r2SCAN predicts that Li3PSe4 [Pmn21] (at 1.5 GPa) has a volume of 22 Å^3/atom.
r2SCAN gives KCdSbI5Br [P1, No. 1] a bulk modulus B of 12 GPa.
HISS predicts that CsTlK2I4 [P2/m, No. 10] has a Debye temperature from elastic constants of 108.3 K.
PBEsol gives Ta2Rh2In [I4/mmm, No. 139] an average DOS within approximately ±0.2 eV of the Fermi level of 0.780 states/eV per atom, a shear modulus (VRH average) of 41.54 GPa, an E_VRH of 115.9 GPa, a C11 of 225.2 GPa, a C12 of 194.0 GPa and a C13 of 172.1 GPa.